According to HSE06-D3(BJ)//r2SCAN+rVV10, MoF6 adsorbed on aminated monoclinic HfO2(001), with 3.8 bridging NH2 and 3.8 bridging OH per nm² (1.06 nm² cell) (remark: not checked against measurements; includes a surface proton's move; the slab has a lower form) has an adsorption energy for molecular (undissociated) adsorption, negative if favorable of -1.35 eV.